•Si≡C_3 centre near the polar-face 4H-SiC/SiO2 interface, 0.8 Å into the 4H-SiC from interface 1, the Si face, (0001), of 4H-SiC against SiO2, total charge 0, reaction: among the atoms of Si-H + H2S, a step that breaks Si-H and S-H and forms Si-H, Si-S and O-H / r2SCAN (remark: one path at one site in one model; a more direct path may be much lower; not checked against measurements) / E(TS) w.r.t. isolated passivated site (q = 0) + gas-phase H2S: 2.14 eV
SiO2 on Si0.75Ge0.25(001) with the in-plane lattice parameter of the Si0.75Ge0.25 fixed to that of Si, Si dangling bond (backed by two Si and one Ge, a centre of the Pb family) near the interface, 0.9 Å into the Si0.75Ge0.25 from interface 1, total charge 0, reaction: Si-H + H2S → Si-SH + H2 / RPBE (remark: one path at one site in one model; not checked against measurements) / E(TS) w.r.t. isolated passivated site (q = 0) + gas-phase H2S: 2.71 eV